Calculations on the (0001) surface of V3Re4N5 [P-6m2] with r2SCAN yield a specific surface energy of 1.59 J/m2. With r2SCAN, we obtain for the (102) surface of CaRhAl [Pnma, No. 62] a specific surface energy of 1.05 J/m2.